DFT results

Formula  Symmetry  System  Theory  Remark  Result
SrAu6Ge  R-3m  (11-20) surface, 13.7 Å film  DFT (PBEsol)  -  E_vac − E_F 4.85 eV
SrPdTe  P6_3/mmc  I replacing Te, 1/18 substitution  OFR2  doubtful: it includes the strain energy of another functional's geometry  ΔE_sub 1.40 eV